Simulation summary

otherwise H-covered GaN(0001), reaction SiH4(g) + NH2* → NH(SiH3)* + H2(g) (exchange with a surface group; the two bonds swap partners) at a surface Ga atom, H on three top atoms in four, a neighbouring Ga bears H, 1.05 nm² cell by r2SCAN+rVV10 (remark: not checked against measurements; a higher saddle may lie on the way; the saddle covers only a later part of the step; the surface rearranged as it relaxed) => activation energy from the start of the reaction path 1.23 eV, TS energy vs. separated reactants -0.45 eV, reverse reaction barrier relative to the adsorbed product state 0.37 eV
a 4-atom In cluster on Si(100)-(2×1), with one H on each dimer atom, lowest heaped or upright form by r2SCAN+rVV10 => shortest In-In distance in the cluster 2.93 Å, shortest adsorbate–H(surface) distance 2.15 Å, overall charge state of the cluster from Bader charge analysis 0.50 e, net Hirshfeld spin moment of the cluster 0.0 μB, E_adh, frozen free-cluster reference (positive = bound) 1.19 eV
zinc- and titanium-codoped wurtzite AlN, with 16.7% and 16.7% of cation sites occupied, respectively, (0001) film, in-plane biaxial strain +1%, a single quasi-random Al32Zn8Ti8N48 configuration by DFT-PBEsol (remark: not checked against measurements) => stiffened longitudinal acoustic velocity along c 8.54 km s⁻¹
CoCp2 adsorbed on TiN(111), with a full layer of O in the places of the next N, intact molecule, surface coverage 1.08 nm^-2 by r2SCAN+rVV10 (remark: an idealized termination) => surface deformation energy 0.13 eV, adsorbate distortion energy 0.19 eV, E_int between the deformed adsorbate and surface -1.87 eV, nonlocal correlation contribution to the adsorption energy (dispersion) -0.52 eV
O vacancy in the vicinity of the a-InGaZnO4/a-SiO2 interface (model no. 2), with the Fermi level at the a-InGaZnO4 VBM and O2 molecules as reference state, 5.5 Å into a-InGaZnO4 from interface 2, bonds to 3 gallium and 1 indium by DFT-r2SCAN (remark: one site in one model; not converged with the cell's size; not checked against measurements) => E^f (q = +1) 2.16 eV, E^f (q = 0) 4.19 eV
the gas-phase reaction Zr(tBu)(OMe)3 → ZrH(OMe)3 + Me2C=CH2 by ωB97M(2)//PBE0-D3(BJ) (remark: not checked against measurements) => single-step enthalpy barrier at 298 K 141.2 kJ mol⁻¹
orthorhombic LaNi4Si (space group Cmmm), after r2SCAN structural relaxation, unit cell with c < a < b by PBEsol + Boltzmann transport with a constant relaxation time (remark: the same calculation in r2SCAN missed its lab check on Hall coefficients for a constant mean free path) => 295 K ordinary Hall coeff. (low field, B along a, − for electrons, + for holes) -0.216 ×10⁻¹⁰ m³/C, initial slope dρ_H/dB of the ordinary Hall resistivity for B ∥ b at 295 K (negative if electron-like) 0.894 ×10⁻¹⁰ m³/C, ordinary Hall coefficient R_0 in the low-field limit (T = 295 K, H ∥ c, negative for electrons) -2.89 ×10⁻¹⁰ m³/C, ordinary Hall coefficient R_0 in the weak-field limit at 295 K, averaged over directions (negative for electron-like carriers) -0.739 ×10⁻¹⁰ m³/C
perovskite SrTiO3 with 6 Zr for Ti in 8 formula units, one quasi-random cell, stress-free, space group P21, pseudocubic axes a ≤ b ≤ c, single domain at 0 K and fixed strain by DFT-PBEsol (remark: the same calculation in r2SCAN+rVV10 missed its lab check; the cell is polar, so this may be a frozen ferroelectric's response; omits the quantum motion that keeps real SrTiO3 non-polar) => smallest principal value of the zero-frequency dielectric tensor 38.4, middle eigenvalue of ε_static 49.6, static dielectric constant κ along the highest-permittivity principal axis 66.6
a-SiC:H (42 at.% H, Si40C44H60), reaction Si-CH3 + HCl → Si-Cl + CH4 of one molecule with one Si-CH3 bond, at one 1.89 Å bond picked for a low product, with the attacked Si bonded to 4 C, and the leaving C to 3 H and 1 Si at angles of 104°, 109° and 122° to the bond by r2SCAN+rVV10 (remark: the glass is a bond-switching model) => zero-point correction ΔE_ZPE for the intact molecule adjacent to the bond before reaction (vs. isolated molecule and pristine glass) 0.04 eV, ZPVE correction to the reaction energy (free molecule and guest-free glass as reactants, by-product released to the gas phase) 0.07 eV
wet-etch step in which aqueous HF2⁻ breaks the Si(OH)2-Si bond on a Si(100)-like edge of the H-capped Si10 cage, 3 additional explicit water molecules, 1 M etchant, associative mechanism by ωB97M-V/C-PCM//B3LYP-D4 (remark: this method missed its lab check) => free energy of the pre-reaction complex with respect to the isolated reactants at 25 °C 13.3 kJ mol⁻¹, Gibbs energy of activation for TS1 measured from the separated reactants (Si-F formation and H transfer, 25 °C) 51.2 kJ mol⁻¹, ΔG for forming the first intermediate, an adduct, from the separate reactants at 25 °C 32.2 kJ mol⁻¹, free energy of the second transition state (Si–Si bond breaking) with respect to the isolated reactants at 25 °C 30.4 kJ mol⁻¹, Gibbs free energy of the second intermediate (bond cleaved, new group on the central atom) relative to the separated reactants at 25 °C 17.0 kJ mol⁻¹, Gibbs energy ΔG of transition state 3 (involving 3 hydrogen transfers) at 25 °C referenced to the reactants at infinite separation 29.7 kJ mol⁻¹
an isolated pair of neutral Ge and Nb atoms, lowest electronic state found, the interaction energy over the bare nuclei's repulsion by scalar-relativistic r2SCAN (remark: not checked against measurements) => screening function at an interatomic distance of 1.3 Å 0.00275, screening function at an interatomic distance of 1.4 Å 0.00187, screening function at an interatomic distance of 1.5 Å 0.00124, screening function at an interatomic distance of 1.6 Å 0.000776, screening function at an interatomic distance of 1.8 Å 0.000162, screening function at an interatomic distance of 2 Å -0.000141
CH3C(CH)(CH3)NH2(ads) → CH3C(C)(CH3)NH2(ads) + H(ads) on the Rh(111) surface by r2SCAN+rVV10//rev-vdW-DF2 (remark: the same calculation in rev-vdW-DF2 missed its lab check; the slab's lower magnetic state isn't used) => activation energy from the adsorbed reactant 0.29 eV
orthorhombic Hf0.5Zr0.5O2(100) film on an amorphous SiO2 substrate, O atom (bonded to 2 Hf at 2.06 to 2.11 Å and 1 Zr at 2.14 Å; 2.7 Å from the defect's centre; 5.7 Å into the orthorhombic Hf0.5Zr0.5O2 from the interface) at an O vacancy (charge +1; spin moment 1 μB; 3.0 Å into the orthorhombic Hf0.5Zr0.5O2 from the interface) in a stack by r2SCAN ΔSCF on HSE06 geometries (remark: atoms' shifts narrowly missed their lab check; one small model of the interface; the alloy is an ordered stand-in; the mean of any spin-split line) => ΔE_B(O 1s) relative to the same atom in the defect-free system 0.15 eV
clean W(110) vs. amorphous SiO2 with 4.1 OH/nm², initial uptake of (cyclopentadienyl)trimethoxohafnium with no inhibitor, precursor pressure at the surface 10 Pa by transition-state theory on rev-vdW-DF2//r2SCAN+rVV10 (no better than guessing on published processes) (remark: this method missed its lab check on sticking probabilities; first steps on ideal surfaces, not a film's selectivity; one patch of a glass that a learned potential made; the slab has a lower form; this approach missed its lab check on selectivity; uptake on W(110) may be too high) => orders of magnitude by which uptake on W(110) is faster than on SiO2 at 150 °C 0.0, orders of magnitude by which uptake on W(110) is faster than on SiO2 at 250 °C 0.3, orders of magnitude by which uptake on W(110) is faster than on SiO2 at 350 °C 1.6
electron-attachment-induced dissociation of gaseous AgI into Ag⁻ and a neutral iodine atom by ωB97M-V//ωB97X-D3(BJ) (remark: not checked against measurements; includes a large, rough spin-orbit shift) => 0 K thermochemical threshold energy 1.37 eV
perovskite BaTiO3 with 4 Ca for Ba in 8 formula units, one quasi-random cell, stress-free, space group Pmm2, pseudocubic axes a ≤ b ≤ c by DFT (LDA) (remark: not checked against measurements; the perovskite cell's tilts and polarity may come from its cation order; includes local shifts around the defects) => site-averaged Ti polar displacement δ_a 0.000 Å, mean Ti polar displacement along the b axis 0.000 Å, c component of the average Ti polar displacement 0.186 Å
polar orthorhombic (Pca21) ZrO2 with Gd on 3.12% of the cation sites and Nb on 3.12% of the cation sites, stress-free, one quasi-random Zr30GdNbO64 cell, uniform polarization reversal through the tetragonal structure by DFT-r2SCAN (remark: the same calculation in r2SCAN+rVV10 missed its lab check; real films switch at far lower fields) => intrinsic coercive field from the maximum slope of the switching path, forward 9.2 MV/cm, E_c (intrinsic, max. path slope, backward) 9.2 MV/cm
Ga3≡N• dangling bond near the SiO2/polar Al0.25Ga0.75N interfaces, 0.9 Å into the Al0.25Ga0.75N from interface 2, the N face, (000-1), of Al0.25Ga0.75N against SiO2, total charge 0, reaction: N• + H2 → N-H + H by HISS (remark: one path at one site in one model; not checked against measurements) => E_FS − E_IS -0.44 eV
3-layer stack of WSi2N4 in AbBcBbA CaAbAaC AcCbCcA stacking, site letters run upward through the stack, cations lowercase and anions uppercase by rev-vdW-DF2 with spin-orbit coupling (remark: not checked against measurements) => vacuum-aligned VBM at Γ (upper-side vacuum) -5.310 eV, fraction of the VBM state localized on layer 1 from the bottom 3 %, fraction of the VBM state localized on layer 2 from the bottom 59 %, fraction of the VBM state localized on layer 3 from the bottom 38 %, K-valley conduction band edge E_c relative to the vacuum level on the upper side -3.458 eV, layer 1 contribution to the CBM (layers counted from the bottom) 100 %
gas-phase ion-pair formation e⁻ + PdCp(NH2) → PdCp⁺ + NH2⁻ + e⁻ by ωB97M-V//ωB97X-D3(BJ) (remark: not checked against measurements) => 0 K thermochemical threshold energy 8.38 eV
exit-channel complex of the protolysis WF6(g) + H2O2(g) → W(OOH)F5(g) + HF(g), singlet spin state by ωB97X-D3(BJ) => scissile W–F bond distance 3.69 Å, W–F Mayer BO (bond cleaved in the reaction) 0.04, scissile H–O bond distance 3.11 Å, H–O Mayer BO (bond cleaved in the reaction) 0.00, r_W–O (bond formed during the reaction) 1.93 Å, W–O Mayer BO (bond made in the reaction) 1.49
Si(001) surface covered with SiO2, Si dangling bond (backed by three Si, a model of the Pb1 centre) near the interface, in the silicon, 0.7 Å away from interface 2 by TASK (remark: one site in one model; the same calculation in HSE06 failed its lab check) => thermodynamic transition level ε(0/-1) relative to the Si valence band maximum 0.72 eV
wurtzite Al0.75Sc0.25N with Y on 16.7% of the cation sites, (0001) film at 0% biaxial strain, one quasi-random Al28Sc12Y8N48 cell by r2SCAN+rVV10 => ECN of Al 3.9, average first-shell bond length of Al 1.917 Å, ECN of Y 4.1, average first-shell bond length of Y 2.218 Å, ECN of Sc 4.0, average first-shell bond length of Sc 2.096 Å
cyclo[C(CHC)CH(O)CHCCHCH]_ad + O_ad → cyclo[C(CHC)CH(O)CHCCCH]_ad + OH_ad on the (10-11) surface of Ru by RPBE//rev-vdW-DF2 (remark: not checked against measurements) => reaction energy with each species adsorbed separately 0.64 eV